Calculated properties

MoSi2 (I4/mmm), C11b lattice, shear plane (110), shear direction [1-11], 4 GPa isotropic pressure maintained, all other σij relaxed, σ and ε taken from the pressurized state
functional: DFT (r2SCAN)
lowest Christoffel eigenvalue ρv² over all propagation directions at 21% shear strain: 52.8 GPa

amorphous Ga2O3, O atom (bonded to 3 Ga; 2.81 Å from the defect) at an O vacancy (charge 0; the missing O was bonded to 3 Ga; nearest metals Ga at 1.4 Å, Ga at 1.5 Å, Ga at 2.3 Å, Ga at 3.2 Å and Ga at 3.6 Å)
functional: DFT (r2SCAN)
remark: not checked against measurements; a learned potential made the glass; with the core hole its sign may differ
initial-state contribution to the O 1s binding energy shift from the average over O atoms in the defect-free film: -0.21 eV
initial-state O 1s core-level binding energy shift relative to the same atom in the defect-free structure: -0.03 eV

gaseous LuBr3⁺, doublet, cation of: lutetium tribromide
functional: ωB97X-D3(BJ)
Hirshfeld charge of the lutetium atom: 0.96 e
least positive Hirshfeld partial charge among the bromine atoms: -0.12 e
maximum Hirshfeld partial charge among the Br atoms: 0.08 e
Hirshfeld spin density on Lu: 0.01
lowest Hirshfeld atomic spin density among the Br atoms: 0.00
maximum Hirshfeld spin population ρs(Br): 0.49

gas-phase dissociation SiMe(NMe2)2⁺ → SiMe(NMe2) + NMe2⁺
functional: ωB97M-V//ωB97X-D3(BJ)
remark: not checked against measurements; a ground state's spin is unsure; the ion is taken intact, though it has a lower isomer
E_diss at 0 K: 5.92 eV

amorphous Al2O3 with 7.2 OH groups/nm², F atom (bonded to Hf; one of 3 alike) of intact adsorbed HfF4, coverage = 0.90/nm2
functional: r²SCAN ΔSCF on r²SCAN+rVV10 geometries
remark: not checked against measurements; one small patch, and a learned potential made the glass; the surface is metastable, as it has a lower form; a bond of the surface opens
F 1s XPS chemical shift referenced to the F atom bonded to Hf in the free HfF4 molecule: -3.43 eV
initial-state contribution to the F 1s core-level shift relative to F bonded to Hf in gas-phase HfF4: -2.41 eV
screening contribution to the F 1s binding energy shift with respect to F bound to Hf in gaseous HfF4: -1.02 eV

the reaction Cu(cyclo[CH2CH2CHCHCH2CHCHCH])* → Cu* + cyclo[CH2CH2CHCHCH2CHCHCH]* on Cu(111)
functional: rev-vdW-DF2
remark: this method missed its lab check; DFT didn't follow the whole path
intrinsic activation energy of the surface step, from the adsorbed reactant: 0.72 eV

non-crystalline InGaZnO4, O atom (bonded to 2 In and 1 Ga; 2.82 Å from the defect) at interstitial H (charge -1; as H on metal; nearest metals Ga at 1.9 Å, In at 1.9 Å, Ga at 3.2 Å, Ga at 3.2 Å and Ga at 3.4 Å)
functional: DFT (r2SCAN)
remark: such values missed their lab check; a learned potential made the glass; usually not the lowest form at this charge; includes a lasting rearrangement of the glass
¹⁷O quadrupolar coupling constant C_Q: 5.00 MHz
EFG asymmetry parameter η: 0.47

amorphous WO3 surface bearing 4.1 OH groups per square nanometer, a model of the native oxide on W metal, reaction O-H* + SiMe3(NMe2) → O-SiMe3* + HNMe2 (SiMe3(NMe2) = (dimethylamino)trimethylsilane), supercell area 1.46 nm², p_gas = 10 Pa
functional: transition-state theory on HSE06-D3(BJ)//r²SCAN+rVV10
remark: r2SCAN+rVV10 missed its lab check on sticking probabilities; a higher saddle may lie on the way; a lower path may exist; no saddle was found; one patch of a glass that a learned potential made; with estimated vibrations
common logarithm of the net per-site reaction rate in s⁻¹ at 150 °C, competition from other reactions ignored: 4.4
common logarithm of the net per-site reaction rate in s⁻¹ at 250 °C, competition from other reactions ignored: 4.3
common logarithm of the net per-site reaction rate in s⁻¹ at 350 °C, competition from other reactions ignored: 4.2
common logarithm of the net per-site reaction rate in s⁻¹ at 450 °C, competition from other reactions ignored: 3.8

hexagonal GaN, Ni_Ga center, charge 0, spin 3/2, about C3v symmetry, nucleus: Ga with 4 N at 1.94 to 1.95 Å, 3.18 Å from the atom with the most spin, mean of 6 alike
functional: r²SCAN on HSE06 geometries
⁶⁹Ga quadrupole coupling constant: -1.81 MHz
N↑ − N↓ in the atom's Voronoi cell: 0.005 electrons

amorphous 5:1:3 indium-gallium-zinc oxide, O atom (bonded to 3 In and 1 Zn; 3.45 Å from the defect) at interstitial H (charge -1; as H on metal; nearest metals In at 1.8 Å, Zn at 1.9 Å, In at 2.3 Å, Ga at 2.5 Å and Zn at 3.4 Å)
functional: DFT (r2SCAN)
remark: not checked against measurements; a learned potential made the glass; usually not the lowest form at this charge; without the cell's charged background, about 0.2 eV higher per unit of positive charge; with the core hole its sign may differ
initial-state contribution to the O 1s binding energy shift from the average over O atoms in the defect-free film: -0.15 eV
initial-state O 1s core-level binding energy shift relative to the same atom in the defect-free structure: 0.04 eV

amorphous 2:1:2 indium-gallium-zinc oxide, Zn atom (with a share of the trapped electrons; neighbours O at 1.94, 2.00 and 2.04 Å; nearest metal Zn at 2.46 Å; 4.22 Å from the defect) at interstitial H (charge -1; as a hydroxyl; nearest metals Ga at 2.4 Å, Zn at 2.4 Å, Zn at 2.6 Å, Zn at 2.7 Å and Zn at 2.9 Å)
functional: LAK on r²SCAN geometries
remark: such values missed their lab check; a learned potential made the glass; metals trap two of the electrons, and in HSE06 such forms are almost never as stable as charge +1; includes a lasting rearrangement of the glass
⁶⁷Zn quadrupole coupling constant (C_Q): -15.3 MHz
EFG asymmetry parameter η: 0.72

gaseous Li(Me-amd), Me-amd: N,N'-dimethylacetamidinato
functional: PBE0-D3(BJ)
r(Li-N) between the central atom and the ligand: 1.870 Å
intrinsic atomic orbital (IAO) charge of the central Li atom: 0.83 e
central-atom Li charge from Bader charge analysis: 0.91 e

first transition state (TS1) for aqueous Sc-O scission in the Sc2O3 model cluster Sc(OH)F(H2O)-OSc(OH)2(H2O) by HF in the presence of H3O⁺, 3 further explicit waters, etchant at 1 mol/L, its parts already together, a path on which the metal first binds the new group; at this point: Sc-F forms
functional: B3LYP-D4/C-PCM
scandium–oxygen separation along the bond to the leaving group: 2.058 Å
imaginary frequency (absolute value): 114 cm⁻¹
d(Sc–F) of the forming bond: 2.958 Å
angle θ between the incipient bond and the bond to the leaving group (LG): 86 degrees

amorphous Al2O3/amorphous InGaZnO4 heterostructure, O atom (bonded to 1 H at 0.97 Å, 1 Ga at 1.86 Å and 1 Al at 2.06 Å; bonded to the added H; 0.7 Å into the amorphous InGaZnO4 from the interface) at an O vacancy with added 2 H (charge +4; 1.8 Å into the amorphous InGaZnO4 from the interface) in a stack
functional: r²SCAN ΔSCF on HSE06 geometries
remark: atoms' shifts narrowly missed their lab check; one small model of the interface; includes a wider rearrangement of the stack; atoms move off their sites; the passivant doesn't stay bonded at the defect; the defect has rebonded away from its first site
EB(O 1s, with defect) − EB(O 1s, same atom without defect): 3.34 eV

cleavage of the Si–Si bond in the Si cluster model SiH2(SiH3)-SiH3 by NH3 in water, 1 M etchant, +3 explicit H2O, direct reaction, no adduct formed
functional: ωB97M-V/SMD//B3LYP-D4
remark: this method missed its lab check
Gibbs free energy barrier at 25 °C (largest rise from the reactants or any preceding minimum): 149.9 kJ/mol
log10 k (Eyring, per bond, k in s⁻¹, 25 °C, 1 M etchant): -13.5
base-10 logarithm of the second-order rate constant per bond in L/(mol·s) from the Eyring equation at 25 °C and infinite dilution: -13.5

180-degree domain wall lying in (010) in ferroelectric Pca21 Hf0.5Zr0.5O2, with the tetragonal pattern reversed and the polar layers in register, which is locally Pbca, cations ordered in planes that alternate along c
functional: HSE06 on r²SCAN+rVV10 geometries
remark: not checked against measurements
computed band gap (of a single domain, on the supercell's k-mesh): 5.62 eV
computed band gap (with the walls, on the supercell's k-mesh): 5.58 eV
E_VBM − E_VBM(single domain): -0.01 eV
conduction band minimum relative to that of a single domain: -0.06 eV

loss of Cl⁻ from MoFCl on gas-phase electron attachment to leave neutral MoF
functional: PBE0-D3(BJ)//ωB97X-D3(BJ)
remark: not checked against measurements
0 K thermochemical threshold energy: 0.52 eV

gas-phase reaction Cr(CO)5(PF3) → Cr(CO)5 + PF3
functional: CCSD(T)//PBE0-D3(BJ)
BDE at 298 K: 178.3 kJ/mol

C (Fd-3m), Cu on C's site, charge -2, spin 1/2, about Cs symmetry, nucleus: Cu with 6 C at 1.78 to 2.49 Å, part of the defect and with the most spin
functional: hybrid DFT (HSE06)
remark: transition-metal guests' couplings missed their lab check; much of the isotropic part may be the PAW potential's error; the orbital term is left out, and may be large
⁶³Cu isotropic hyperfine constant: -98.5 MHz

8-formula-unit brookite TiO2 cell containing 2 Nd in place of Ti and 1 vacant O site, relaxed to zero stress, lowest-energy configuration sampled
functional: HSE06 on r²SCAN+rVV10 geometries
remark: the same calculation in r2SCAN+rVV10 missed its lab check; the rutile cell is partly reconstructed; the brookite cell is probably only metastable; the brookite cell is partly reconstructed; these methods wrongly put other TiO2 phases below rutile; the brookite cell's phonons weren't tested
ΔE vs. rutile: -166.8 meV per formula unit

rutile MgF2 (P4_2/mnm), Fe_Mg center
functional: DFT (r2SCAN)
QTAIM charge of the Fe atom with the defect in the +1 charge state: 2.12 e
QTAIM charge of the Fe atom with the defect in the 0 charge state: 1.58 e
QTAIM charge of the Fe atom with the defect in the -1 charge state: 0.93 e

the reaction SiCl2OC(CH3)(CHC(CH3)(O))* → SiClOC(CH3)(CHC(CH3)(O))* + Cl* on Si-terminated MnP-type RhSi(011) (axes b < a < c)
functional: RPBE//rev-vdW-DF2
remark: not checked against measurements
ΔE of reaction with adsorbates at infinite separation: -0.88 eV

polar orthorhombic (Pca21) ZrO2 with Er on 12.5% of the cation sites and compensating vacancies on 3.12% of the O sites, stress-free, one quasi-random Zr28Er4O62 cell, single domain, axis 1 the long one and 3 along the polarization as counted from fluorite
functional: hybrid DFT (HSE06)
remark: not checked against measurements; a more distorted form of the stress-free polar phase is lower
piezoelectric charge coefficient (d33): -0.9 pm/V
piezoelectric charge coefficient (d31): -1.2 pm/V
piezoelectric charge coefficient (d32): -2.4 pm/V
piezoelectric charge coefficient (d15): -0.8 pm/V
piezoelectric charge coefficient (d24): 9.3 pm/V
d33,f of a substrate-clamped film along the c axis: -2.00 pm/V

second intermediate in the aqueous cleavage of the Si-N bond of SiF3-N(SiH3)2 (a cluster model of silicon nitride) by NH2OH (by its O), 3 further explicit waters, etchant at 1 mol/L, associative path; at this point: adduct
functional: ωB97M-V/SMD//B3LYP-D4
Wiberg bond index (WBI) for the Si-N bond to the departing group: 0.43
IAO atomic charge at the Si centre: 2.00 e
IAO-derived partial atomic charge on the N being displaced: -1.11 e
Wiberg bond order (WBO) of the new silicon–oxygen bond: 0.73